DFT results

Crystal & Symmetry & System & Functional & Remark & Change in relaxed ideal work of fracture per Cr atom (energy at the new surface minus that in the bulk, negative if embrittling) [eV] & Change in relaxed work of separation ΔW$_{sep}$/W$_{sep}$,0 relative to the pure crystal [%] & Griffith work of fracture after relaxation (both fracture surfaces together) [J/m²] \\
\hline
titanium(III) nitride & Fm$\bar{3}$m, no. 225 & cleavage along a (100) plane doped with Cr at Ti sites, Cr at 2.79 atoms per nm² = 1 per 4 primitive cells of the plane, no net charge, fracture between atomic planes spaced 2.12 Å, Ti+N-terminated on both sides & r2SCAN meta-GGA & not checked against measurements & -0.16 & -2.4 & 2.89 \\